Computed values

With DFT-HSE06, we obtain for K5LiIn2NHS5 (P-1) a calculated minimum direct band gap of 3.36 eV and a calculated fundamental gap including spin–orbit effects of 3.34 eV.
With r2SCAN+U, we obtain for PbNi6O7 (P4/nmm) a net spin moment of 0.00 μ_B/atom.
With r2SCAN+rVV10, we obtain for silicon ditelluride (I213) a net spin moment of 0.00 μ_B/atom.
Calculations on Ac5RuS4 (I4/m) with DFT-r2SCAN yield a net spin moment of 0.00 μ_B/atom.